Computed values

As2OSeS (C2/m) by rev-vdW-DF2 → directionally averaged hole effective mass (harmonic mean) 0.598 mₑ
MgZnSe2 (Pna2_1) by r2SCAN → directionally averaged hole effective mass (harmonic mean) 0.463 mₑ
Sc4Se3S3 (C2/m) by GLLB-SC → directionally averaged hole effective mass (harmonic mean) 0.565 mₑ
HgAlSCl (P3m1) by r2SCAN+D3(BJ)-ATM (remark: doubtful: it relaxed to a cell whose proportions differ from the given one's by over 8%) → directionally averaged hole effective mass (harmonic mean) 0.622 mₑ
KNa2YBr3Cl3 (P1) by SCAN (remark: doubtful) → directionally averaged hole effective mass (harmonic mean) 5.584 mₑ
NaLi2LaP2 (P-3m1) by r2SCAN+SOC → directionally averaged hole effective mass (harmonic mean) 0.497 mₑ
BiSb3S3Te3 (Pm) by mTASK → directionally averaged hole effective mass (harmonic mean) 0.145 mₑ
SrCaZnN2 (I4mm) by PBEsol (remark: doubtful) → directionally averaged hole effective mass (harmonic mean) 0.752 mₑ
Ir4Sb4SeS3 (R3) by revTPSS → directionally averaged hole effective mass (harmonic mean) 0.431 mₑ
Cs4TlCl5 (I4) by N12 (remark: doubtful) → directionally averaged hole effective mass (harmonic mean) 2.770 mₑ
LiNbOsSn (F-43m) by LDA (remark: doubtful: the gap is so narrow that the bands may be inverted) → directionally averaged hole effective mass (harmonic mean) 0.496 mₑ
InAl4N4Sb (I-4) by PBEsol (remark: doubtful) → directionally averaged hole effective mass (harmonic mean) 1.491 mₑ
Mg2Zn8Se2Te3S5 (Pm) by r2SCAN → directionally averaged hole effective mass (harmonic mean) 0.362 mₑ, energy relative to the composition-weighted average of MgZn4SeTe4 and MgZn4SeS4 in their R3m forms 9.442 meV per atom
Pb3S2Se (P2_1/m) by r2SCAN (remark: doubtful) → directionally averaged hole effective mass (harmonic mean) 0.146 mₑ
Rb2BaCd2SeS3 (Cm) by AK13 (remark: doubtful) → directionally averaged hole effective mass (harmonic mean) 1.861 mₑ
SiP (silicon phosphide) (R3m), sheet, 1 layer thick by r2SCAN → directionally averaged hole effective mass (harmonic mean) 2.784 mₑ
CaTlTeI (R3m) by r2SCAN+rVV10 → directionally averaged hole effective mass (harmonic mean) 0.466 mₑ
HRhS2 (Pmn21), sheet, 1 layer by r2SCAN+D3(BJ) (remark: doubtful) → directionally averaged hole effective mass (harmonic mean) 1.685 mₑ
Al3GaSb2As2 (Amm2) by LDA → directionally averaged hole effective mass (harmonic mean) 0.153 mₑ
KCaAs (P4/nmm) by r2SCAN+D3(BJ) (remark: doubtful) → directionally averaged hole effective mass (harmonic mean) 2.656 mₑ
BiS2 (bismuth disulfide) (C2/m) by r2SCAN+D3(BJ) (remark: doubtful) → directionally averaged hole effective mass (harmonic mean) 0.323 mₑ
Fe4As4TeSe3 (P1) by PBEsol (remark: doubtful) → directionally averaged hole effective mass (harmonic mean) 1.464 mₑ
HfGeO4 (hafnium germanate) (P2_12_12) by r2SCAN+rVV10 → directionally averaged hole effective mass (harmonic mean) 1.588 mₑ
Ba2AlGa3O8 (P3) by WC (remark: doubtful) → directionally averaged hole effective mass (harmonic mean) 2.196 mₑ
PdSi3P2 (P1) by HSE06 → directionally averaged hole effective mass (harmonic mean) 0.279 mₑ
ScTeI (Pmmn), sheet, 2 ML by LDA → directionally averaged hole effective mass (harmonic mean) 0.215 mₑ
AgAl5Se8 (P-42m) by PBEsol → directionally averaged hole effective mass (harmonic mean) 0.814 mₑ, G_H 18.65 GPa, Young's modulus (Voigt–Reuss–Hill average) 47.99 GPa, elastic stiffness c11 61.72 GPa, elastic stiffness c12 40.34 GPa, elastic stiffness c13 24.95 GPa
Ag2AuGaF6 (C2/m) by HSE06 (remark: doubtful) → directionally averaged hole effective mass (harmonic mean) 2.582 mₑ
CdZn3SeTe3 (Cm) by PBEsol → directionally averaged hole effective mass (harmonic mean) 0.177 mₑ
InGaSe2 (P3m1), sheet, 3 ML by r2SCAN+D3(BJ) → directionally averaged hole effective mass (harmonic mean) 3.437 mₑ
NaLiB12C2 (Pm) by MN15-L → directionally averaged hole effective mass (harmonic mean) 0.433 mₑ
SrSn2Te3 (Pmc2_1) by r2SCAN+rVV10 (remark: doubtful) → directionally averaged hole effective mass (harmonic mean) 0.310 mₑ